DFT results

Al₂O₃/SiO₂/Si(001), Si atom (bonded to 2 O at 1.62 to 1.64 Å and 2 Si at 2.34 to 2.39 Å; 0.5 Å into the Si from the Si/SiO2 interface at the channel's upper face) in a stack
functional: HSE06 ΔSCF
remark: atoms' shifts narrowly missed their lab check; one small model of the interface; the frozen core made Si's shifts 12% too large in test molecules
core-level Si 2p binding-energy shift (relative to the mean line inside the Si): 1.78 eV

an isolated pair of neutral He and Hf atoms, lowest electronic state found, the interaction energy over the bare nuclei's repulsion
functional: scalar-relativistic r2SCAN
remark: not checked against measurements; lacks spin-orbit coupling, which matters here
screening function (1.2 Å apart): 0.00524
screening function (1.3 Å apart): 0.00364
screening function (1.4 Å apart): 0.00252
screening function (1.5 Å apart): 0.00176
screening function (1.6 Å apart): 0.00124
screening function (1.8 Å apart): 0.000696

bare TiN(100) slab, reaction [C4H9O3P]H* + MoCl5 → [C4H9O3P]MoCl4* + HCl at a full inhibitor layer of butylphosphonic acid (bound by BuPO3H2 → PC4H10O3* + ½ H2; 5.6 per nm²), less one molecule per cell,, 10 Pa gas pressure, 1.78 nm² cell
functional: transition-state theory on rev-vdW-DF2//r2SCAN+rVV10
remark: not checked against measurements; an unconfirmed saddle; each molecule is taken to wait as the bound ion; with estimated vibrations
log10 of the reaction probability per collision (400 °C): -7.5

electron-induced cleavage of a free CHF₂CF₂CHF₂ molecule into neutral CHF₂CF₂, the CHF₂⁺ fragment ion and 2 outgoing electrons, parent molecule: 1,1,2,2,3,3-hexafluoropropane
functional: ωB97M-V//ωB97X-D3(BJ)
thermochemical threshold energy at 0 K: 12.58 eV

free-standing HfO₂ slab (parent phase: tetragonal P42/nmc, orientation: (110), cation layers: 7), orientation given in the axes of a 3.6 × 3.6 × 5.2 Å cell, both faces clean, constrained to its original symmetry
functional: r2SCAN+rVV10
remark: not checked against measurements; keeps its phase only while its symmetry is held
mean bond length in cation layer 1 (counted from the surface, mean of both faces): 2.068 Å
mean bond length in cation layer 2 (counted from the surface, mean of both faces): 2.136 Å
mean bond length in cation layer 3 (counted from the surface, mean of both faces): 2.146 Å
mean bond length in cation layer 4 (counted from the surface, mean of both faces): 2.140 Å

amorphous mixed oxide of indium, gallium and zinc in the atomic proportions 2:1:2, O atom (bonded to 2 In and 2 Zn; 3.27 Å from the defect) at an O vacancy holding two H (charge +2; as one H on metal and a hydroxyl; the missing O was bonded to 1 In, 1 Ga and 2 Zn; nearest metals Zn at 1.8 Å, Zn at 2.0 Å, Ga at 2.2 Å, In at 2.9 Å and Zn at 3.3 Å)
functional: LAK on r2SCAN geometries
remark: such values missed their lab check; a learned potential made the glass
quadrupole coupling C_Q of ¹⁷O: -2.51 MHz

clean C54-TiSi₂(001) slab, surface Ti atom (bonded to 8 Si, and to F of the adsorbate; 0.1 Å above the adsorbate-free surface's top heavy atom) beside intact adsorbed WF6, adsorbate coverage of 0.64 per nm²
functional: RPBE ΔSCF on r2SCAN+rVV10 geometries
remark: its lab check passed, but had no case like this; the thin slab distorts; the surface is metastable, as it has a lower form; its calibration, in a metal, may not carry over; at best metastable, as a reacted form is lower
core-level Ti 2p3/2 binding energy (from the Fermi level, calibrated to one measured line): 454.25 eV

gas-phase dissociative electron attachment e⁻ + MoCl3(OEt) → MoCl2(OEt) + Cl⁻
functional: PBE0-D3(BJ)//ωB97X-D3(BJ)
remark: not checked against measurements
thermochemical threshold energy at 0 K: -0.12 eV

surface reaction Hf(NH₂)I₂_ads → HfI₂_ads + NH₂_ads at the Hf/N-terminated (100) surface of HfN
functional: RPBE//rev-vdW-DF2
remark: this method puts whole depositions too far uphill; the program warned about an electronic state
reaction energy (each species adsorbed separately): 0.61 eV

the reaction Cu(dmap)* → Cu(CH3N(CH3)CH2C(CH3)O)* + H* on Cu(111), dmap: 1-dimethylamino-2-propoxide
functional: rev-vdW-DF2
remark: this method puts whole depositions too far uphill
reaction energy (each species adsorbed separately): 0.36 eV

dissociative ionization of gas-phase MoFCl₃ by electron impact to give MoFCl₂⁺ + Cl + 2e⁻
functional: PBE0-D3(BJ)//ωB97X-D3(BJ)
remark: not checked against measurements
thermochemical threshold energy at 0 K: 12.48 eV

reactant adduct of the vapor-phase abstraction step NbF₅ + SiCl₃ → NbF₄ + SiCl₃F, multiplicity: doublet
functional: ωB97M-V//ωB97X-D3(BJ)
remark: not checked against measurements
enthalpy at 298 K relative to the separated reactants: -20.0 kJ/mol

rock-salt MgO supercell with 1 of its 16 Mg atoms replaced by Be, epitaxial (111) film fully strained on NbN, monoclinic Cm phase
functional: LDA
remark: not checked against measurements
strain energy relative to the stress-free cell: 99.9 meV per formula unit
mean in-plane stress (positive if tensile): 16.0 GPa
imposed biaxial strain (positive if tensile): 5.11 %

diamond (carbon), N hopping between interstitial positions, path: the lowest for long-range travel, charge 0
functional: r2SCAN
remark: this method missed its lab check
migration barrier at a hydrostatic volume change of -1.5%: 1.925 eV
migration barrier at a hydrostatic volume change of +1.5%: 1.918 eV
migration barrier at -2% biaxial strain in the (001) plane in the most favourable orientation: 2.409 eV
migration barrier at +2% biaxial strain in the (001) plane in the most favourable orientation: 2.102 eV
migration barrier at -1% strain under uniaxial stress along [110] in the most favourable orientation: 1.935 eV
migration barrier at +1% strain under uniaxial stress along [110] in the most favourable orientation: 1.833 eV

amorphous InGaZnO4 of low density (4.75 g/cm³), O atom (neighbours Ga at 1.85 Å (which has 4 O), Zn at 1.91 Å (3 O), Ga at 1.92 Å (3 O); 3.1 Å from the defect) at an O vacancy (charge +1; the missing O was bonded to 1 Ga and 2 Zn; nearest metals Ga at 1.8 Å, Zn at 2.6 Å, Zn at 2.8 Å, In at 3.0 Å and Ga at 3.7 Å)
functional: HSE06 on r2SCAN geometries
remark: not checked against measurements; a learned potential made the glass; this form is never the stable one in HSE06
isotropic ¹⁷O hyperfine coupling: -100 MHz
principal ¹⁷O hyperfine value (smallest in size): -86.0 MHz
principal ¹⁷O hyperfine value (middle in size): -87.0 MHz
principal ¹⁷O hyperfine value (largest in size): -127 MHz

amorphous SiO₂ with 4.1 OH/nm², reaction O-H* + MoCp2H2 → O-MoH(C5H5)2* + H2 (MoCp2H2 = bis(cyclopentadienyl)dihydridomolybdenum) at a full inhibitor layer of bis(dimethylamino)dimethylsilane (bound by SiMe2(NMe2)2 + H* → SiC4H12N* + C2H7N; 2.1 per nm²), less one molecule per cell,, 1.45 nm² supercell
functional: ωB97M-V//r2SCAN+rVV10
remark: not checked against measurements; one patch of a glass that a learned potential made; the reference layer relaxed to a lower form; the slab has a lower form
reaction energy (from the separated reactants to the adsorbed products): -0.36 eV
reaction energy (from the separated reactants to the separated products): -0.27 eV